## KZnMoF₆ (Imma)
r2SCAN+U results
formation energy per atom: -2.79 eV per atom

## KLi₂NpBr₆ (R3)
r2SCAN+U results
3p orbital population per K atom (occupied states): 6.0
DOS-weighted average of E − E_VBM over occupied K 3p states: -12.88 eV
6d orbital population per Np atom (occupied states): 1.7
5f orbital population per Np atom (occupied states): 4.2
DOS-weighted average of E − E_VBM over occupied Np 5f states: -0.29 eV
4p orbital population per Br atom (occupied states): 5.5

## BaPdAuAl₂ (P4/nmm)
r2SCAN results
theoretical bandgap energy: 0.00 eV

## Hg₂O₂HBr (Cmmm)
r2SCAN results
theoretical minimum vertical gap between the valence and conduction bands: 1.61 eV
theoretical band gap including spin-orbit coupling: 1.23 eV